Computed values

Compound  Symmetry  Functional  Remark  top zone-centre optical mode [cm⁻¹]
K3Ta2NbSe9  No. 123  PBEsol  without LO-TO splitting  243